{"compound": "As2 Hf1 Ti1", "space_group": "P-3m1, #164", "method": "r2SCAN meta-GGA", "interband imaginary permittivity ε″ at 0.5 eV": 39, "interband imaginary permittivity ε″ at 0.75 eV": 28, "interband imaginary permittivity ε″ at 1 eV": 25, "interband imaginary permittivity ε″ at 1.25 eV": 20, "interband imaginary permittivity ε″ at 1.5 eV": 17, "interband imaginary permittivity ε″ at 2 eV": 12}
{"compound": "Br5 Cs3 Zn1", "space_group": "I4/mcm, #140", "method": "r2SCAN+rVV10", "in-plane electron effective mass m*_ab [mₑ]": 0.44, "electron m* (∥ c) [mₑ]": 0.39}
{"compound": "Ba1 Ca3 Cs4 F12", "space_group": "Im-3m, #229", "method": "r2SCAN meta-GGA", "asymmetry parameter of the electric field gradient at Ca": 0.00, "absolute value of eQV_zz/h at the calcium nucleus [MHz]": 3.36, "Ca NQR frequency ν_NQR (highest line) [MHz]": 0.721}
{"compound": "Mn1 O8 P2 Zn2", "space_group": "P2_1/c, #14", "method": "r2SCAN+U", "average Zn Bader charge [e]": 1.42, "average Mn Bader charge [e]": 1.62, "average P Bader charge [e]": 3.88, "average O Bader charge [e]": -1.53}
{"compound": "Cs1 I4 K1 Zn1", "space_group": "P2_1/m, #11", "method": "r2SCAN+rVV10", "I 5p orbital occupancy per atom": 5.6, "centroid of the occupied I 5p PDOS (E_VBM = 0) [eV]": -1.20}
{"compound": "Ga3 Hf2 Ru1", "space_group": "P6_3/mmc, #194", "system": "Mössbauer hyperfine parameters of 99Ru", "method": "r2SCAN meta-GGA", "Ru isomer shift relative to Ru metal [mm/s]": -0.29, "quadrupole coupling eQV_zz at the Ru site [mm/s]": 0.36, "electric field gradient V_zz at Ru [×10²¹ V/m²]": 4.68, "asymmetry parameter of the electric field gradient at Ru": 0.00}
{"compound": "Y7ScO12", "space_group": "C2/c", "method": "r2SCAN meta-GGA", "shear modulus [GPa]": 67.3, "Young's modulus E [GPa]": 176, "negative ratio of transverse to axial strain": 0.31, "ρ [g/cm³]": 4.91, "K [GPa]": 151, "A^U": 0.09}
{"compound": "Mn3IrGe", "space_group": "P213", "method": "r2SCAN meta-GGA", "remark": "metallic, and in good metals electrons carry most of the heat", "ratio of bulk to shear moduli (K/G)": 2.09, "longitudinal sound velocity [km/s]": 4.78, "sound velocity v_T (shear mode) [km/s]": 2.58, "v_m [km/s]": 2.88, "Θ_D [K]": 351, "amorphous limit of the lattice thermal conductivity [W/(m K)]": 0.93}
{"compound": "C17H15BrO3", "space_group": "P-1, #2", "method": "r2SCAN+rVV10", "average C Bader charge [e]": 0.15, "average H Bader charge [e]": 0.06, "average O Bader charge [e]": -1.17, "average Br Bader charge [e]": -0.07}
{"compound": "F6 Ga1 Mg1 Tl1", "space_group": "Imma, #74", "method": "r2SCAN meta-GGA", "electric field gradient V_zz at Tl [×10²¹ V/m²]": -8.28, "asymmetry parameter of the electric field gradient at Tl": 0.17, "electric field gradient V_zz at Mg [×10²¹ V/m²]": -1.01, "asymmetry parameter of the electric field gradient at Mg": 0.18, "absolute value of eQV_zz/h at the magnesium nucleus [MHz]": 4.86, "Mg NQR frequency ν_NQR (highest line) [MHz]": 1.45}
{"compound": "Fe1 Hf2 Ir1", "space_group": "P4/mmm, #123", "method": "r2SCAN meta-GGA", "reflectance dip wavelength [nm]": 510, "reflectance at the local minimum of the reflection spectrum [%]": 44}
{"compound": "Ag3 F2 S1", "space_group": "Immm, #71", "method": "r2SCAN meta-GGA", "stiffness coefficient c11 [GPa]": 91.4, "stiffness coefficient c12 [GPa]": 62.2, "stiffness coefficient c13 [GPa]": 70.0, "stiffness coefficient c22 [GPa]": 124, "stiffness coefficient c23 [GPa]": 65.8, "stiffness coefficient c33 [GPa]": 83.6}
{"compound": "Sc8CoCu2", "space_group": "C2/m", "method": "r2SCAN meta-GGA", "atomic volume [Å^3/atom]": 20.0}
{"compound": "ZrPd15Sn4", "space_group": "P4/mmm", "method": "r2SCAN meta-GGA", "ħω_p [eV]": 2.24, "rms Fermi velocity ⟨v_F²⟩^(1/2) [×10⁵ m/s]": 3.84, "electrical resistivity times electron MFP [×10⁻¹⁶ Ω m²]": 39.7, "ħω_p,min [eV]": 1.59, "largest principal plasma frequency [eV]": 2.50, "resistivity scaling figure of merit ρλ for the best axis [×10⁻¹⁶ Ω m²]": 32.5}
{"compound": "Br8 Cr1 Tl5", "space_group": "Cmmm, #65", "method": "r2SCAN+U+rVV10", "antiferromagnetic ordering temperature [K]": 3.0, "T_MFA [K]": 4.2, "Θ_CW [K]": -4.2, "magnon bandwidth W [meV]": 0.72}
{"compound": "AuAsOS", "space_group": "P21", "method": "r2SCAN shifted to the HSE06 gap", "direct absorption edge (α = 1 μm⁻¹) [eV]": 2.90, "calculated offset of the absorption onset above the band gap [eV]": 0.04, "direct absorption edge (α = 10 μm⁻¹) [eV]": 3.45, "absorption coefficient at 589 nm from direct transitions [per μm]": 0.00, "ideal solar cell efficiency for a 0.5 μm thick absorber with direct absorption only [%]": 5.6}